Calculated properties

the aqueous cleavage of the Al-O bond of Al(OH)2(H2O)-OAl(OH)2(H2O) (a cluster model of Al2O3) by HCl, 3 further explicit waters, etchant at 1 mol/L, its parts already together, a path on which the metal first binds the new group by DLPNO-CCSD(T)/CBS//B3LYP-D4 plus ωB97M-V/SMD solvation (remark: this method missed its lab check; the change with temperature is unreliable; the metal has fewer neighbors than in many solids, so may react far more easily than its film; the metal may hold too few waters; ωB97M-V's barriers on metals are below measured ones; forms with a further bridge, which can be much lower, were left out) -> per-bond log10 TST rate (rate in s⁻¹) for 1 M preassociated etchant at T = 80 °C 3.4